reaction 2 RuH$_2$(PF$_3$)$_4$(g) + 3 SiCl$_4$(g) + 4 H$_2$(g) -> Ru$_2$Si$_3$(s) + 8 PF$_3$(g) + 12 HCl(g), per formula unit of Ru$_2$Si$_3$ by ωB97M(2) with measured sublimation enthalpies and rev-vdW-DF2's formation energy of the solid (remark: the same calculation in ωB97M-V missed its lab check) → ΔH(298 K) of reaction 10.97 eV
reaction Ru(cymene)(chd)(g) + 69/4 O2(g) → Ru(s) + 16 CO2(g) + 17/2 H2(g) + 5/2 H2O(g), chd: 1,3-cyclohexadiene, cymene: p-cymene by CCSD(T) with measured sublimation enthalpies → ΔH(298 K) of reaction -72.24 eV
reaction 3 RhF6(g) + 17/2 SiH3N(CH3)2(g) → Rh3Si4(s) + 9/2 SiF4(g) + 17/2 HN(CH3)2(g) + 17/2 H2(g) by CCSD(T) with measured sublimation enthalpies and rev-vdW-DF2's formation energy of the solid → ΔH(298 K) of reaction -59.88 eV
the reaction 2 Co(acac)2(g) + 7 Si2Cl6(g) → Co2Si(s) + 13 SiCl2(g) + 6 C2H2(g) + 8 CO(g) + 16 HCl(g), acac: acetylacetonate by ωB97M(2) with measured sublimation enthalpies and rev-vdW-DF2's formation energy of the solid (remark: the same calculation in ωB97M-V missed its lab check) → ΔH(298 K) of reaction 51.54 eV
reaction Co(tmeda)Cl2(g) + 4/21 O3(g) → Co(s) + 6/7 tmeda(g) + 2/7 HCN(g) + 4/7 CO(g) + 2 HCl(g), tmeda: tetramethylethylenediamine by ωB97M(2) with measured sublimation enthalpies (remark: the same calculation in ωB97M-V missed its lab check) → ΔH(298 K) of reaction 1.01 eV
the reaction 2 Ni(CH2CHCH2)Cp(g) + 7 [Al(CH3)2Cl]2(g) + 17/2 H2(g) → Ni2Al3(s) + 2 Al(CH2CHCH2)(CH3)2(g) + 2 AlCp(g) + 7 Al(CH3)Cl2(g) + 17 CH4(g) by ωB97M(2) with measured sublimation enthalpies and rev-vdW-DF2's formation energy of the solid (remark: the same calculation in ωB97M-V missed its lab check) → ΔH(298 K) of reaction 0.42 eV
the reaction WH2Cp2(g) + 5 HCHO(g) → W(s) + 5 C2H2(g) + 5 CO(g) + 6 H2(g) by CCSD(T) with measured sublimation enthalpies → ΔH(298 K) of reaction 9.01 eV
the reaction 4 Al(CH3CH(CH2)CH3)3(g) + TiCpCl3(g) → TiAl(s) + 3 AlCl(g) + 12 CH3C(CH2)CH3(g) + 5/3 CH3CCH(g) + 31/6 H2(g) by ωB97M-V with measured sublimation enthalpies and rev-vdW-DF2's formation energy of the solid (remark: this method missed its lab check) → ΔH(298 K) of reaction 14.28 eV